DFT results

formula & space group & case & functional & remark & largest lasting moment of a d shell in the paramagnet [μB] & largest instantaneous moment of a d shell [μB] \\
\hline
Ca2LaFeO6 & R-3 & Mn substituting for Fe, 1 in 4 & PBEsol+DMFT & not the ground state & 2.922 & 3.184 \\